Simulation summary

| compound | symmetry | system | theory | result |
|---|---|---|---|---|
| Y3Sc2InN6 | C2/m | +1.2% uniaxial strain along [010] | r²SCAN | energy difference ΔE with respect to the unstrained lattice 1.604 meV per atom; σ (uniaxial, tension positive) 3.158 GPa |
| AlB2-type HfB2 | - | biaxially strained by +1.5% in the (10-10) plane | PET-MAD-S 1.6 (machine-learned potential) | energy difference ΔE with respect to the unstrained lattice 6.540 meV per atom; ⟨σ∥⟩ (tension positive) 6.856 GPa |
| ordered AlAs0.75Sb0.25 | Pmm2, orthorhombic | (001) plane strained biaxially by +1%, remaining dimensions unchanged | PET-OMAD-S (machine-learned potential) | energy difference ΔE with respect to the unstrained lattice 2.071 meV per atom; ⟨σ∥⟩ (tension positive) 1.338 GPa |
| Be2ZnHgS4 (beryllium zinc mercury sulfide) | P-42m, tetragonal | biaxially strained by -1% in the (001) plane | PET-OMAD-S (machine-learned potential) | energy difference ΔE with respect to the unstrained lattice 1.101 meV per atom; ⟨σ∥⟩ (tension positive) -1.025 GPa |
| LaYMo2N6 (lanthanum yttrium molybdenum nitride) | Pm, monoclinic | +2.4% [001] uniaxial strain | r²SCAN | energy difference ΔE with respect to the unstrained lattice 3.037 meV per atom; σ (uniaxial, tension positive) 2.506 GPa |
| zinc-blende CdS | F-43m, cubic | under uniaxial strain of +2.4% in the [111] direction, other dimensions fixed | r²SCAN | energy difference ΔE with respect to the unstrained lattice 4.285 meV per atom; σ (uniaxial, tension positive) 2.239 GPa |
| Al2GeTe | I-42d, tetragonal | +2.25% [100]/[001] shear strain | LDA | energy difference ΔE with respect to the unstrained lattice 1.564 meV per atom; τ_shear 0.856 GPa |
| Zn6S2TeSe3 | P1, triclinic | +1.5% [001] uniaxial strain | Stillinger-Weber (force field) | energy difference ΔE with respect to the unstrained lattice 1.444 meV per atom; σ (uniaxial, tension positive) 1.370 GPa |
| InGa2P2Sb | Imm2 | -2.25% uniaxial strain along [010], other dimensions held | LDA | energy difference ΔE with respect to the unstrained lattice 5.257 meV per atom; σ (uniaxial, tension positive) -3.103 GPa |
| MoSTe | Cm, monoclinic | -1.5% [010] uniaxial strain | PET-OMat-S+D3(BJ) (machine-learned potential) | energy difference ΔE with respect to the unstrained lattice 2.183 meV per atom; σ (uniaxial, tension positive) -2.280 GPa |
| RbHS | Cmcm, orthorhombic | (001) plane strained biaxially by +2%, remaining dimensions unchanged | GGA-PBEsol | energy difference ΔE with respect to the unstrained lattice 1.730 meV per atom; ⟨σ∥⟩ (tension positive) 0.535 GPa |
| ScAl5N6 | P-4m2 | -1.6% biaxial strain in the (110) plane | r²SCAN | energy difference ΔE with respect to the unstrained lattice 5.013 meV per atom; ⟨σ∥⟩ (tension positive) -4.489 GPa |
| CsRbCaCl4 (cesium rubidium calcium chloride) | I4mm, tetragonal | biaxially strained by -1.2% in the (001) plane | AM05 | energy difference ΔE with respect to the unstrained lattice 1.398 meV per atom; ⟨σ∥⟩ (tension positive) -0.511 GPa |
| AgCuGa2Te3S | Cm, monoclinic | biaxially strained by +3% in the (001) plane | r²SCAN | energy difference ΔE with respect to the unstrained lattice 8.890 meV per atom; ⟨σ∥⟩ (tension positive) 1.732 GPa |
| Rb2Cu2HfS4 (rubidium copper hafnium sulfide) | C222, orthorhombic | -1.5% [001] uniaxial strain | r2SCAN-L | energy difference ΔE with respect to the unstrained lattice 1.342 meV per atom; σ (uniaxial, tension positive) -1.063 GPa |
| In4GaAsSb4 | Imm2, orthorhombic | biaxially strained by -1.2% in the (001) plane | GGA-PBEsol | energy difference ΔE with respect to the unstrained lattice 1.919 meV per atom; ⟨σ∥⟩ (tension positive) -0.810 GPa |
| K2YBiS4 | P2/m | +2.25% uniaxial strain along [100] | r2SCAN+D3(BJ) | energy difference ΔE with respect to the unstrained lattice 3.149 meV per atom; σ (uniaxial, tension positive) 1.735 GPa |
| Ir | - | biaxially strained by +0.8% in the (111) plane | MEAM (force field) | energy difference ΔE with respect to the unstrained lattice 4.481 meV per atom; ⟨σ∥⟩ (tension positive) 6.206 GPa |
| intermetallic RhPtNiAl3 | P3m1, trigonal | (0001) plane strained biaxially by -4.5%, remaining dimensions unchanged | MACE-MPA-0 (machine-learned potential) | energy difference ΔE with respect to the unstrained lattice 86.88 meV per atom; ⟨σ∥⟩ (tension positive) -26.03 GPa |
| Tl2CdZnF6 | P4/mmm | -1.2% biaxial strain in the (001) plane | GGA-PBEsol | energy difference ΔE with respect to the unstrained lattice 1.907 meV per atom; ⟨σ∥⟩ (tension positive) -1.675 GPa |
| Li3YSc2S3Te3 | P31m, trigonal | (10-10) plane strained biaxially by +1.6%, remaining dimensions unchanged | GGA-PBEsol | energy difference ΔE with respect to the unstrained lattice 3.743 meV per atom; ⟨σ∥⟩ (tension positive) 1.509 GPa |
| B4PAsSb2 | I-42m, tetragonal | biaxially strained by +1.5% in the (001) plane | TM | energy difference ΔE with respect to the unstrained lattice 5.305 meV per atom; ⟨σ∥⟩ (tension positive) 3.763 GPa |
| ordered Sn0.125Si0.875 | R3, rhombohedral | biaxially strained by +3% in the (0001) plane | r²SCAN | energy difference ΔE with respect to the unstrained lattice 17.11 meV per atom; ⟨σ∥⟩ (tension positive) 4.467 GPa |
| ordered Si0.5Ge0.125Sn0.375 | P2, monoclinic | +1.2% [001] uniaxial strain | HSE | energy difference ΔE with respect to the unstrained lattice 1.010 meV per atom; σ (uniaxial, tension positive) 1.067 GPa |